Calculated properties

[r²SCAN+rVV10 with HSE06 band edges] Cu3VS4(100) on a tetragonal ZrO2(001) substrate: VBO (Cu3VS4 − ZrO2) = 3.09 eV, CBO (Cu3VS4 − ZrO2) = -0.599 eV
[r²SCAN+rVV10] P63/mmc Ti(10-10) on I4/mcm Mo5Si3(110): work of separation = 5.00 J m-2, shortest film–substrate distance = 2.52 Å, work function of Ti minus that of Mo5Si3 = -0.947 eV